First-principles data

Ag7Au5In2Sn2 in I-42m was studied in r2SCAN+D3(BJ) (remark: doubtful: it includes the strain energy of another functional's geometry), where its mixing enthalpy with respect to P4/mmm Ag6InSn and P4/mmm Au6InSn equals -43.08 meV per atom.